DFT results

| Crystal | Symmetry | System | Functional | Remark | Result | expt. |
|---|---|---|---|---|---|---|
| hcp cobalt | - | -0.8% (0001) biaxial strain | PBEsol | - | magnetic moment 1.6 μB/atom | unstrained Co (P63/mmc): saturation moment per atom = 1.7 μB (bulk) |
| TiP | P63/mmc | - | MACE-MPA-0 (machine-learned potential) | without LO-TO splitting | maximum zone-center phonon frequency (no LO-TO splitting) 350 1/cm | - |
| GaAl4As5 | Imm2 | +0.5% uniaxial strain along [001] | LDA | - | lowest Γ-point phonon frequency excluding acoustic modes (imaginary reported as negative) 67.24 1/cm; average electronic part of the relative permittivity 10.20; orientationally averaged refractive index in the long-wavelength limit 3.194 | - |
| CsAu₄Se₃ | P4/mmm | - | RPBE | doubtful: it includes the strain energy of another functional's geometry | formation enthalpy 0.0 eV per atom | - |
| ScBi₂FeO₆ | R3 | -1% (0001) biaxial strain | PBEsol | - | εzz (z normal to the (0001) plane) 0.933 % | - |
| Co₂NiGe₆ | P3̄m1 | - | PET-OMat-S (machine-learned potential) | - | formation enthalpy -0.2 eV per atom | - |
| HfSnO4 | P-4m2 | - | PBEsol | - | direction-averaged hole mass mh (harmonic mean) 1.721 mₑ | - |
| 2H-germanium carbide | - | wurtzite starting geometry | SevenNet-0 (machine-learned potential) | - | V/N 12 Å^3/atom | - |
| TaNbMo₂Co₁₂ | P6̄m2 | - | PBE | - | electronic DOS in a window of about ±0.4 eV centered on the Fermi energy 0.938 states/eV per atom; spin polarization P close to the Fermi level -9.75 %; maximum local spin moment 0.430 μ_B | - |
| MgCuO₂ | P6̄m2 | - | PBEsol+U | - | electronic DOS in a window of about ±0.2 eV centered on the Fermi energy 0.349 states/eV per atom; average Fermi velocity 3.315 10⁵ m/s | - |
| CdHgSeTe | P3m1 | - | PBE | - | lowest Γ-point phonon frequency excluding acoustic modes (imaginary reported as negative) 25.14 1/cm | - |
| TiV₃O₈ | Immm | - | PET-OMat-S (machine-learned potential) | - | V/N 10 Å^3/atom | - |
| NbW | Cmmm | - | PBEsol | - | electronic DOS in a window of about ±0.2 eV centered on the Fermi energy 0.676 states/eV per atom | - |
| ZrSi₆C₇ | R3m | - | r2SCAN+rVV10 | - | me* 0.87 mₑ | - |
| o-Ni₄B₃ | - | -0.8% (010) biaxial strain | PBEsol | - | maximum distance from B to its first-shell neighbors 2.348 angstrom; εzz (z normal to the (010) plane) 0.952 % | - |
| Y₂InGaO₆ | P6̄m2 | - | MACE-MPA-0+D3(BJ) (machine-learned potential) | - | lowest Γ-point phonon frequency excluding acoustic modes (imaginary reported as negative) 47.07 1/cm | - |